Computed values

crystal & case & functional & remark & adiabatic ionization energy [eV] \\
\hline
gaseous WCl5(OtBu) & name: (tert-butoxo)pentachlorotungsten & PBE0-D3(BJ)//ωB97X-D3(BJ) & not checked against measurements; the ion is at best metastable & 9.34 \\